Simulation summary

aminated monoclinic HfO2(001), with 3.8 bridging NH2 and 3.8 bridging OH per nm², reaction O-H* + MoCl5 → O-MoCl4* + HCl, 1.06 nm² cell by r2SCAN+rVV10 (remark: not checked against measurements; the slab has a lower form) => reaction energy (from the separated reactants to the adsorbed products) -1.55 eV, reaction energy (from the separated reactants to the separated products) -1.07 eV, desorption energy of the gaseous product 0.48 eV
clean TiN(100), reaction CH3O3S* → CH3O2S* + O* at a full inhibitor layer of methanesulfonic acid (bound by MeSO3H → CH3SO3* + ½ H2; 5.6 per nm²), 1.78 nm² cell by RPBE//r2SCAN+rVV10 (remark: r2SCAN+rVV10 missed its lab check on layers' densities and losses; the products may lie far above their lowest places) => reaction energy (to the adsorbed products) 1.48 eV
amorphous SiO2 surface bearing 4.1 OH groups per nm², reaction O-H* + RuO4 → O-RuO3(OH)* at a full inhibitor layer of (dimethylamino)dimethyl(octyl)silane (bound by SiMe2(nOct)(NMe2) + H* → SiC10H23* + C2H7N; 2.8 per nm²), less one molecule per cell,, 1.45 nm² cell by r2SCAN+rVV10 (remark: not checked against measurements; one patch of a glass that a learned potential made; the reference layer relaxed to a lower form; the slab has a lower form) => reaction energy (from the separated reactants to the adsorbed products) 0.77 eV
bare Ru(0001), reaction CCTBA → Co2(CO)5(C6H10)* + CO* (CCTBA = dicobalt hexacarbonyl tert-butylacetylene) at a full inhibitor layer of butanethiol (bound by BuSH → C4H9S* + ½ H2; 5.7 per nm²), less one molecule per cell,, 1.57 nm² cell by r2SCAN+rVV10 (remark: not checked against measurements; a spectator ligand has slipped on or left its metal; other bonds change too) => reaction energy (from the separated reactants to the adsorbed products) 0.66 eV
bare W(110) slab, reaction [C3H2N2]H* + MoCl5 → [C3H2N2]MoCl4* + HCl at a full inhibitor layer of imidazole (bound by imidazole → C3H3N2* + ½ H2; 6.1 per nm²), 1.48 nm² cell by r2SCAN+rVV10 (remark: not checked against measurements) => reaction energy (from the separated reactants to the adsorbed products) -2.16 eV, reaction energy (from the separated reactants to the separated products) -1.63 eV